Simulation summary

Crystal  Symmetry  System  Method  Remark  Lattice thermal conductivity (LTC) at T = 200 K [W m⁻¹ K⁻¹]  Lattice thermal conductivity (LTC) at T = 400 K [W m⁻¹ K⁻¹]  Lattice thermal conductivity (LTC) at T = 600 K [W m⁻¹ K⁻¹]
3C-silicon carbide  F4̄3m, no. 216  Sb_C, q = +1, defect density 1×10²⁰ cm⁻³, without phonon-carrier scattering  PBEsol (partly with r2SCAN force constants) + T-matrix and Boltzmann transport  the same calculation in r2SCAN missed its lab check on dopants that give free carriers; the defect's scattering is probably a little low; may not be converged in the phonon mesh  215  137  102